DFT results

gas-phase reaction MoO2(acac)2 + H2 → MoO2H(acac) + Hacac, acac: acetylacetonato / r2SCAN-D4//PBE0-D3(BJ) (remark: not checked against measurements) / enthalpy of activation, ΔH‡, at T = 298 K for a single step, with separated reactants as the zero of enthalpy: 142.7 kJ/mol
gas-phase reaction Zn(N(CH3)2)(C2H5) → ZnH(N(CH3)2) + C2H4 / r2SCAN+rVV10//PBE0-D3(BJ) (remark: the same calculation in ωB97M-V missed its lab check on main-group barriers) / ΔH‡ at 298 K for one step: 183.8 kJ/mol
gas-phase conversion of SiH₃N(CH₃)₂ to SiH₃NHNH₂ via protonolysis by N₂H₄ with release of HN(CH₃)₂ / r2SCAN-D4//ωB97X-D3(BJ) (remark: the same calculation in ωB97M-V missed its lab check on activation energies) / enthalpic barrier at 298 K from infinitely separated reactants along the singlet reaction path: 77.1 kJ/mol
the gas-phase reaction AsH2(tBu) + H2O → AsH(tBu)(OH) + H2 / CCSD(T)//PBE0-D3(BJ) (remark: not checked against measurements; the barrier from the reactants' complex may be much higher) / enthalpy of activation, ΔH‡, at T = 298 K for a single step, with separated reactants as the zero of enthalpy: 239.8 kJ/mol
gas-phase reaction Ti(NMe2)3(NEt2) → Ti(NHEt)(NMe2)3 + C2H4 / r2SCAN-D4//PBE0-D3(BJ) (remark: not checked against measurements) / enthalpy of activation, ΔH‡, at T = 298 K for one step: 254.3 kJ/mol
gas-phase conversion of SiCl₄ to SiCl₃OCH₃ via protonolysis by CH₃OH with release of HCl / r2SCAN-D4//ωB97X-D3(BJ) (remark: the same calculation in ωB97M-V missed its lab check on activation energies) / enthalpic barrier at 298 K from infinitely separated reactants along the singlet reaction path: 57.7 kJ/mol
the gas-phase reaction SbH2(OH) → SbH + H2O / PBE0-D3(BJ) (remark: not checked against measurements; the products need a change of spin) / enthalpy of activation, ΔH‡, at T = 298 K for one step: 195.7 kJ/mol / single-step entropy of the transition state relative to the reactants at 298 K and 1 bar: 4 J/(mol K)
the gas-phase reaction RhF3 + NH3 → RhF2(NH2) + HF / r2SCAN-D4//ωB97M-V (remark: not checked against measurements; the saddle lies below the separated products; the reactants first form a complex; the barrier from the reactants' complex may be much higher) / enthalpy of activation, ΔH‡, at T = 298 K for a single step, with separated reactants as the zero of enthalpy: -60.0 kJ/mol
the gas-phase reaction Al(CH3CH(CH2)CH3)2(MeCp) → AlH(CH3CH(CH2)CH3)(MeCp) + CH3C(CH2)CH3 / optB88-vdW//PBE0-D3(BJ) (remark: the same calculation in ωB97M-V missed its lab check on main-group barriers) / ΔH‡ at 298 K for one step: 107.4 kJ/mol
MoCl₅ + (CH₃)₂NNH₂ → Mo(CH₃N(CH₃)NH)Cl₄ + HCl (protonolysis, gas phase) / PW6B95-D3(BJ)//ωB97X-D3(BJ) (remark: the same calculation in ωB97M-V missed its lab check on activation energies) / doublet TS enthalpy relative to isolated reactants (T = 298 K): -46.6 kJ/mol
the gas-phase silylation Ni(CH2CHCH2)Cp + Si2H6 → Ni(SiH3)Cp + SiH3CH2CHCH2 / PBE0-D3(BJ)//ωB97X-D3(BJ) (remark: not checked against measurements; the saddle lies below the separated products) / enthalpic barrier at 298 K from infinitely separated reactants along the singlet reaction path: 51.3 kJ/mol
the gas-phase reaction RuCpEt(CO)2 + NH3 → RuCp(NH2)(CO)2 + C2H6 / PBE0-D3(BJ) (remark: not checked against measurements; the barrier from the reactants' complex may be much higher) / enthalpy of activation, ΔH‡, at T = 298 K for a single step, with separated reactants as the zero of enthalpy: 228.2 kJ/mol / entropy change from separated reactants to the transition state of one step (298 K, 1 bar): -142 J/(mol K)
gas-phase abstraction reaction of HfI₄ with SiH₃ to give HfI₃ and SiH₃I / PBE0-D3(BJ)//ωB97X-D3(BJ) (remark: the same calculation in ωB97M-V missed its lab check on activation energies; the saddle lies below the separated products; a lower saddle may exist; strong spin-orbit coupling is left out) / doublet TS enthalpy relative to isolated reactants (T = 298 K): 26.4 kJ/mol
gas-phase reaction SiMe4 + H2S → SiMe3(SH) + CH4 / ωB97M(2)//PBE0-D3(BJ) (remark: not checked against measurements; the barrier from the reactants' complex may be much higher) / enthalpy of activation, ΔH‡, at T = 298 K for a single step, with separated reactants as the zero of enthalpy: 223.5 kJ/mol
gas-phase ligand exchange SiH3N(CH3)2 + AlH3 → SiH4 + AlH2(N(CH3)2) / r2SCAN-D4//ωB97X-D3(BJ) (remark: not checked against measurements) / enthalpic barrier at 298 K from infinitely separated reactants along the singlet reaction path: -57.7 kJ/mol
gas-phase reaction SbI3 + NH3 → SbI2(NH2) + HI / ωB97M-V in PySCF (remark: not checked against measurements; the saddle lies below the separated products; the barrier from the reactants' complex may be much higher) / enthalpy of activation, ΔH‡, at T = 298 K for a single step, with separated reactants as the zero of enthalpy: 69.9 kJ/mol
gas-phase oxidative addition Ir(C2H4)Cp + CH3OH → IrH(C2H4)(CH3O)Cp / PBE0-D3(BJ)//ωB97X-D3(BJ) (remark: the same calculation in ωB97M-V missed its lab check on activation energies) / enthalpic barrier at 298 K from infinitely separated reactants along the singlet reaction path: -12.0 kJ/mol
the gas-phase reaction GeCl3(NHEt) → GeHCl3 + HN=CHMe / ωB97M(2)//PBE0-D3(BJ) (remark: not checked against measurements) / enthalpy of activation, ΔH‡, at T = 298 K for one step: 290.2 kJ/mol
gas-phase oxygen transfer MoO2(acac)2 + CO → MoO(acac)2 + CO2, acac: acetylacetonate / PW6B95-D3(BJ)//ωB97X-D3(BJ) (remark: the same calculation in ωB97M-V missed its lab check on activation energies; spin-contaminated) / enthalpic barrier at 298 K from infinitely separated reactants along the singlet reaction path: 113.0 kJ/mol
gas-phase reaction Ca(OiPr)2 → CaH(OiPr) + Me2CO / CCSD(T)//ωB97M-V (remark: not checked against measurements; the saddle lies below the separated products) / enthalpy of activation, ΔH‡, at T = 298 K for one step: 128.7 kJ/mol
the gas-phase reaction Pt(MeCp)Me3 + HF → PtMe3F + MeCpH / PBE0-D3(BJ) (remark: not checked against measurements; the saddle lies below the separated products; the barrier from the reactants' complex may be much higher) / enthalpy of activation, ΔH‡, at T = 298 K for a single step, with separated reactants as the zero of enthalpy: 52.2 kJ/mol / entropy change from separated reactants to the transition state of one step (298 K, 1 bar): -147 J/(mol K)
gas-phase reaction Al(OiPr)3 + H2S → Al(OiPr)2(SH) + iPrOH / CCSD(T)//PBE0-D3(BJ) (remark: not checked against measurements; the saddle lies below the separated products; the reactants first form a complex; the barrier from the reactants' complex may be much higher) / enthalpy of activation, ΔH‡, at T = 298 K for a single step, with separated reactants as the zero of enthalpy: -19.2 kJ/mol
gas-phase reaction Si(NCO)4 + H2O → Si(NCO)3(OH) + HNCO / CCSD(T)//PBE0-D3(BJ) (remark: not checked against measurements; the barrier from the reactants' complex may be much higher) / enthalpy of activation, ΔH‡, at T = 298 K for a single step, with separated reactants as the zero of enthalpy: 108.1 kJ/mol
gas-phase reaction TiCp(NMe2)3 → TiCpH(NMe2)2 + MeN=CH2 / PBE0-D3(BJ) (remark: not checked against measurements) / enthalpy of activation, ΔH‡, at T = 298 K for one step: 210.7 kJ/mol / single-step entropy of the transition state relative to the reactants at 298 K and 1 bar: -27 J/(mol K)
the gas-phase reaction In(acac)3 + HF → InF(acac)2 + Hacac, acac: acetylacetonato / r2SCAN-D4//PBE0-D3(BJ) (remark: not checked against measurements; the saddle lies below the separated products; the barrier from the reactants' complex may be much higher) / enthalpy of activation, ΔH‡, at T = 298 K for a single step, with separated reactants as the zero of enthalpy: -2.8 kJ/mol
the gas-phase reaction Al(C2H5)2(dmap) → AlH(C2H5)(dmap) + C2H4, dmap: 1-dimethylamino-2-propoxide / rev-vdW-DF2//PBE0-D3(BJ) (remark: the same calculation in ωB97M-V missed its lab check on main-group barriers) / ΔH‡ at 298 K for one step: 178.8 kJ/mol
gas-phase reaction CoCp(CO) + SiH3NHSiH3 → CoH(N(SiH3)2)Cp(CO), second reactant: a molecular model of an imide bridge; surface modeled: silicon nitride / PBE0-D3(BJ)//ωB97X-D3(BJ) (remark: not checked against measurements) / enthalpic barrier at 298 K from infinitely separated reactants along the singlet reaction path: 77.9 kJ/mol
gas-phase reaction BH2N(C(CH3)(NCH3))(CH3) → CH3NC(CH3)NCH2 + BH3 / r2SCAN-D4//PBE0-D3(BJ) (remark: the same calculation in ωB97M-V missed its lab check on main-group barriers; the saddle lies below the separated products) / ΔH‡ at 298 K for one step: 128.5 kJ/mol
the gas-phase reaction Ru(C2H5)Cp(CO)2 + C6H5OH → Ru(OC6H5)(C2H5)(CO)2 + CpH, second reactant: a molecular model of a phenolic hydroxyl; surface modeled: an oxidised carbon mask, or a resist / PBE0-D3(BJ)//ωB97X-D3(BJ) (remark: not checked against measurements; the saddle lies below the separated products; part of the path wasn't followed, so the barrier may be higher) / enthalpic barrier at 298 K from infinitely separated reactants along the singlet reaction path: 101.3 kJ/mol
gas-phase reaction ZrCp2Me2 + NH3 → ZrCpMe2(NH2) + CpH / CCSD(T)//PBE0-D3(BJ) (remark: not checked against measurements; the barrier from the reactants' complex may be much higher) / enthalpy of activation, ΔH‡, at T = 298 K for a single step, with separated reactants as the zero of enthalpy: 158.0 kJ/mol
gas-phase abstraction from RhCl₃ by atomic hydrogen to form RhCl₂ and HCl / PBE0-D3(BJ)//ωB97X-D3(BJ) (remark: the same calculation in ωB97M-V missed its lab check on activation energies; a ground state's spin is unsure) / doublet TS enthalpy relative to isolated reactants (T = 298 K): -207.9 kJ/mol
the gas-phase ligand exchange SiF4 + Al(CH3)3 → SiF3CH3 + Al(CH3)2F / CCSD(T)//ωB97X-D3(BJ) (remark: not checked against measurements) / enthalpic barrier at 298 K from infinitely separated reactants along the singlet reaction path: 34.4 kJ/mol